DFT results

## AlIrTiCa in P4/nmm, biaxially strained by -1% in the (110) plane
r²SCAN results
strain energy per atom: 2.350 meV/atom
half-trace of the in-plane stress tensor (compression negative): -2.028 GPa